Simulation summary

CuMn3O7 (P-1) was studied in r²SCAN+U, where its total magnetic moment per atom equals 0.73 Bohr magnetons per atom.